Calculated properties

- LiAc3Cr2O9 (space group C2): r²SCAN+U modulus of rigidity (G) 94.5 GPa, modulus of elasticity 237 GPa, negative ratio of transverse to axial strain 0.25, mass density 8.62 g/cc, bulk modulus −V(∂P/∂V) 161 GPa, elastic anisotropy (universal index) 0.09